According to DFT (r2SCAN), ULaOF5 [P-6m2, hexagonal] has an E_f of -4.14 eV atom⁻¹. According to r2SCANh, La3CuSiS7 [P63] has a total magnetic moment per atom of 0.00 Bohr magnetons per atom. At the DFT-PBEsol level, AuCrO2 [R-3m] shows an E_f of -1.29 eV atom⁻¹. According to hybrid DFT (HSE06), RbBrF2 [I4/mcm] has a calculated VBM–CBM gap of 4.30 eV. At the DFT (r2SCAN) level, PbCO3 [P213] shows a r2SCAN-calculated ε_inf of 2.93. At the r2SCAN+rVV10 level, FeMn3CsAs3 [Pmm2, orthorhombic] shows a volume per atom of 22.3 Å³/atom. At the DFT (r2SCAN) level, Nb2RuB2H [P4/mbm] shows a shear modulus of 163 GPa and an elastic modulus of 409 GPa. At the r2SCAN+rVV10 level, zinc fluoroberyllate [I41/a, tetragonal] shows an E_f of -3.01 eV atom⁻¹. According to RPBE, GdGaAl [P-6m2] (compare: mixture) has a volume calculated with the RPBE functional of 22.66 Å³/atom, an E_form (GGA-RPBE) of -0.548 eV atom⁻¹ and a RPBE max. site moment of 7.07 μ_B. According to DFT (r2SCAN), Heusler GaVRu2 has a calculated density of 10.06 g/cm³, an energy relative to the most stable decomposition products of -146 meV per atom, a cohesive energy Ec of 5.57 eV atom⁻¹ and an electronic density of states at the Fermi level N(EF) of 0.131 per eV per atom. According to r2SCAN+rVV10, Sc2CuNaS4 [Cmcm, orthorhombic] has a total magnetic moment per atom of 0.00 Bohr magnetons per atom. According to r2SCAN+U, FeCdF4 [I41md, tetragonal] has a largest local moment of 3.49 μ_B, a spontaneous magnetization of 0.00 T and an energy advantage of parallel spin alignment over the best alternative arrangement of -8.7 meV per magnetic atom. At the r2SCAN+U level, VMgICl3 [P2/m, monoclinic] shows a volume per atom of 26.0 Å³/atom. At the DFT (r2SCAN) level, CoScSi [P63/mmc, hexagonal] shows a largest local moment of 0.89 μ_B, a spontaneous magnetization of 0.00 T, an abs(P(EF)) of 0.0 % and an energy advantage of parallel spin alignment over the best alternative arrangement of -37 meV per magnetic atom. According to DFT (r2SCAN), WBaRa2O6 [R-3, rhombohedral] has a total magnetic moment per atom of 0.00 Bohr magnetons per atom. At the DFT (r2SCAN) level, AlMgSr [P-62m, hexagonal] shows a calculated VBM–CBM gap of 0.00 eV. At the DFT (r2SCAN) level, Fe5Cu3S8 [Pmc21, orthorhombic] shows an E_f of -0.55 eV atom⁻¹. At the r2SCAN+rVV10 level, Ni2Y2Li [P4/mbm, tetragonal] shows a total magnetic moment per atom of 0.00 Bohr magnetons per atom. At the r2SCAN+U level, Cr2CsF6 [C2, monoclinic] shows a largest local moment of 3.10 μ_B, a spontaneous magnetization of 0.00 T and an energy advantage of parallel spin alignment over the best alternative arrangement of -3.7 meV per magnetic atom. At the r2SCAN with independent particles and HSE06's gap, at long wavelengths level, GaInRb2H4 [Pmma, orthorhombic] (gap: HSE06, wavelength: 589, thickness: 500) shows a zero-frequency IPA refractive index n(0) of 2.33 and a long-wavelength birefringence in the independent-particle approximation of 1.012. According to DFT-PBE, Hf2Li4Se3S3 [P-62m, hexagonal] has a volume per atom of 19.5 Å³/atom. At the r2SCAN+U level, VNbCl4F2 [C2/m, monoclinic] shows an energy advantage of parallel spin alignment over the best alternative arrangement of -24 meV per magnetic atom. According to hybrid DFT (HSE06), NbMg2N3 [Cmc21, orthorhombic] has an E_f of -1.06 eV atom⁻¹. According to DFT-PBEsol, PtRh2 [C2/m, monoclinic] has a calculated VBM–CBM gap of 0.00 eV. According to r2SCAN+U, NiSnB2O6 [R-3, rhombohedral] has an E_f of -2.20 eV atom⁻¹. At the DFT-PBE level, CoCs2S2 [Ibam, orthorhombic] shows a largest local moment of 1.94 μ_B, a spontaneous magnetization of 0.00 T and an energy advantage of parallel spin alignment over the best alternative arrangement of -89 meV per magnetic atom. According to DFT (r2SCAN), CuFeSeS [P2] has an E_f of -0.45 eV atom⁻¹. At the DFT (r2SCAN) level, Ir5Sr2B4 [Fmmm, orthorhombic] shows a calculated density of 12.34 g/cm³, an energy relative to the most stable decomposition products of 13 meV per atom, a cohesive energy Ec of 6.46 eV atom⁻¹ and an electronic density of states at the Fermi level N(EF) of 0.37 per eV per atom. According to r2SCAN+U, MnNi3CuO5 [Cm, monoclinic] has a largest local moment of 4.12 μ_B, a spontaneous magnetization of 0.00 T and an energy advantage of parallel spin alignment over the best alternative arrangement of -57 meV per magnetic atom. At the r2SCAN+rVV10 level, niobium dioxychloride [Cmcm, orthorhombic] shows an E_f of -2.52 eV atom⁻¹. According to DFT (r2SCAN), G-lanthanum pyrosilicate has a r2SCAN-calculated ε_inf of 3.22. According to DFT (r2SCAN), AlGaNi4Mn2 [P4/mmm, tetragonal] has a largest local moment of 3.66 μ_B, a spontaneous magnetization of 1.17 T, an abs(P(EF)) of 4 % and an energy advantage of parallel spin alignment over the best alternative arrangement of 62 meV per magnetic atom.